First-principles data

[r²SCAN+rVV10] rhombohedral InSb3Se6 (R3m), (11-20) face: surface energy per unit area = 0.48 J m⁻²